CuAlHfTiO6 (space group R3) / PBE / elastic Debye temperature 474.5 K
CdHgZn2S4 (space group P3m1) / PBEsol / elastic Debye temperature 245.9 K
Cd₂SeS (space group #8) / PBEsol / elastic Debye temperature 196.7 K
Bi3AsAl4O12 (space group R3m) / MACE-MPA-0 (machine-learned potential) / elastic Debye temperature 333.2 K
Na₂BrF (space group #123) / revPBE / elastic Debye temperature 259.9 K
La₂LuScO₆ (space group #6) / MACE-MPA-0 (machine-learned potential) / elastic Debye temperature 338.6 K
MgZnSiO₄ (space group #12) / rigid-ion Morse (force field) / elastic Debye temperature 528.9 K
In₃GaAs₄ (space group #38) / PBEsol / elastic Debye temperature 252.5 K
Ag₂TaNbO₆ (space group #5) / SevenNet-0 (machine-learned potential) / elastic Debye temperature 215.9 K
Ga2PAs (space group Pmn21) / PET-OMAD-S (machine-learned potential) / elastic Debye temperature 350.3 K
InGa₂AlO₆ (space group #146) / MACE-MPA-0 (machine-learned potential) / elastic Debye temperature 564.8 K
Ti₃Co₃Si₂Ge (space group #174) / PET-OMat-S (machine-learned potential) / elastic Debye temperature 525.5 K
ScAlO3 (space group C2/m) / MACE-MPA-0+D3(BJ) (machine-learned potential) / elastic Debye temperature 710.0 K
Bi₄Sn₃GeO₁₄ (space group #166) / SevenNet-l3i5+D3(BJ) (machine-learned potential) / elastic Debye temperature 399.5 K
WCrSi4 (space group Cmmm) / LDA / elastic Debye temperature 695.1 K
YSc₂InGa₂N₆ (space group #8) / PET-OMat-S (machine-learned potential) / elastic Debye temperature 515.8 K